Simulation summary

## intermetallic CoAl2 in P-3m1, neutral Co-on-Al antisite defect, Co-rich environment, 27 atoms per supercell
PBE results
formation energy: -0.01 eV

## Sc2Ge2Se3S2 in P-3m1
SCAN results
hole mass (harmonic mean over directions): 0.461 m_e